- Zr4IrGa (space group P4/mcc), neutral Ir-on-Ga antisite, 24-atom cell: optB86b-vdW mean density of states in a window of roughly ±0.4 eV centred on EF 1.232 states/eV per atom
- tetragonal Cu2 La2 Mg1 (space group P4/mbm, tetragonal), (101) facet, 5.2 Å thick layer: r2SCAN average distance from each atom to its closest neighbor 2.729 Å, z_max − z_min of the slab's atomic positions 4.087 Å, min. internuclear distance 2.537 Å